1. quartz-type GeO$_2$: PBEsol CBM effective mass 0.42 m_0